- AgNi on top of amorphous Al₂O₃: DFT-r2SCAN (remark: a learned potential made the glass; this method failed a lab check: effective work function on HfO₂) effective work function 4.055 eV
- tetragonal Ba₂ZnN₂(110)/monoclinic Nb₂O₅(100) interface: r2SCAN+rVV10 work of separation 1.59 J/m², shortest distance across 1.89 Å, interface dipole -2.27 eV
- Pd(111) in contact with LaInO₃(100): r2SCAN+rVV10 spacing 1.91 Å
- amorphous La0.6Ga0.4O1.5 on Si: dielectric-dependent PBE0 (remark: a learned potential made the glass; this method failed its lab check) calculated insulator gap 5.359 eV
- orthorhombic ZrGe₂(001) contact to orthorhombic LaGaO₃(100): r2SCAN+rVV10 with HSE06 band edges (remark: this method failed a lab check: a barrier's change between two metals on one substrate) electron barrier 1.98 eV, hole barrier 3.52 eV
- monoclinic TaAs₂(100)/perovskite LaLuO₃(111) interface: r2SCAN+rVV10 (remark: this method failed a lab check: work of separation) work of separation 1.60 J/m²
- I41/amd HfSiO4(110) on Fm-3m NbN(100): r2SCAN+rVV10 (remark: this method missed its lab check) electronic permittivity of the film along the normal 3.67
- F-43m CuBr(100) on I-42d ZnSiAs2(100), fit 3: DFT-HSE06 (remark: not checked against measurements) valence offset (film less substrate) 0.28 eV, conduction offset (film less substrate) 0.77 eV
- Re(0001) in contact with W₂C(111): r2SCAN+rVV10 work of separation 4.14 J/m², work of adhesion (at most twice the metal's surface energy) 4.14 J/m², contact angle 73 degrees, spacing 1.68 Å
- NbGa₃ contact on ZnO(0001̄): DFT-r2SCAN interface energy -0.38 J/m²
- tetragonal Mo₅Si₃(100) contact to monoclinic Sc₂Si₂O₇(010): r2SCAN+rVV10 with HSE06 band edges (remark: this method failed a lab check: a barrier's change between two metals on one substrate) electron barrier 1.99 eV, hole barrier 4.39 eV
- HfRh on 4H-SiC(0001): r2SCAN with HSE06 band edges (remark: this method failed its lab check) electron barrier 1.20 eV, hole barrier 1.93 eV